Simulation summary

Q: What does r2SCAN+rVV10 give for (cyclopentadienyl)tris(dimethylamido)hafnium adsorbed on a full inhibitor layer of iodoethane (bound by EtI → C2H4* + I* + ½ H2; 2.7 per nm²) on bare W(110) (1.48 nm² cell)?
A: The shortest distance from the molecule's H to an inhibitor's I is 3.03 Å, the height of the precursor's Hf above the undisturbed layer's top heavy atom is 4.0 Å and the net Bader charge of the adsorbed molecule is -0.02 e.